| crystal | space group | system | method | result |
|---|---|---|---|---|
| orthorhombic RuNiSi2 | Pmn21 | - | PET-OMat-S (machine-learned potential) | lowest optical phonon at the zone centre (negative if imaginary) 124.0 cm⁻¹ |
| monoclinic Ge2Sc2SeTe4 | Cm | point defect Sn_{Sc} (next to 2 Se and 4 Te), site fraction 1/8 | PBEsol | substitution energy 2.77 eV |
| tetragonal Na8Li4Mn2BrCl15 | P-4m2 | - | PBE | largest spin moment on one atom 4.373 μB |
| (0 1 0)-oriented monoclinic In4AlP3As2 surface | Cm | 8.3-Å-thick slab | PBEsol | calculated smallest direct gap 1.208 eV |